DFT results

With rev-vdW-DF2//r2SCAN+rVV10, we obtain for the etch step (*O)3Si(OH) + HF(g) + NH3(g) → (*O)3SiF + H2O(g) + NH3(g) (HF replacing OH, with NH3 as the proton's relay) on low quartz SiO2(10-10) with 7.6 vicinal silanols per square nanometre (1.31 nm² cell) (remark: r2SCAN+rVV10 missed its lab check on barriers; a higher saddle may lie on the way; a proton is already shared or passed in the adsorbed state; the saddle covers only a later part of the step) an activation energy from the adsorbed state of 1.26 eV and an overall energy barrier (largest increase from any state to a subsequent one, including desorption) of 1.84 eV.
Calculations on the reaction BCl* → B* + Cl* (decomposition of an adsorbed fragment; the group's Cl moves to a surface Ge atom that is two bonds from its site) bridging the two atoms of one dimer (Ge and Ge) on Ge(001)-(2×1), bare except at the reaction site (2.56 nm² cell) with r2SCAN+rVV10 (remark: this method missed its lab check on barriers) yield a forward reaction barrier, Ea,fwd of 1.27 eV and a reverse activation energy of 1.05 eV.